Computed values

| Compound | Space group | Functional | Result |
|---|---|---|---|
| Hf5Co4Pt | P4/mmm | r²SCAN | Fermi-level density of states 0.55 per eV per atom |
| KGaGeO4 | P31c | r²SCAN | enthalpy of formation -2.0 eV per atom |